Formula; Space group; System; Method; Remark; Result
UNi2In; Fm-3m; -; DFT-r2SCAN; -; cell volume per atom 16.6 Å3/atom
C18H14N2O2Se2; P21/c; -; r2SCAN+D3(BJ); -; calculated band-gap energy 1.97 eV
CsCl-type PbS; -; at 1.5 GPa; vdW-DF3-opt1; doubtful; density of electronic states g(E) within roughly 0.2 eV on either side of the Fermi level 0.333 states/eV per atom
V4Mo3; I4/mmm; -; DFT-r2SCAN; -; "a 3.057 angstrom; lattice parameter c 21.32 angstrom; mass density 8.195 g/cc; avg. NN distance rNN 2.636 angstrom"
SrMg2Au2In2; R-3m; -; optB88-vdW; doubtful: it includes the strain energy of another functional's geometry; ΔEf -0.47 eV per atom
HfPtS3Te; P3m1; +3% uniaxial strain along [0001]; rev-vdW-DF2; -; calculated band-gap energy 0.21 eV
Zr2W3TiC6; P4mm; +2% biaxial strain in the (100) plane; r2SCAN-L; -; density of electronic states g(E) within roughly 0.4 eV on either side of the Fermi level 0.390 states/eV per atom
Cu2CrCl6; R3; -; r2SCAN+D3(BJ); doubtful; total magnetic moment per atom 0.44 μ_B/atom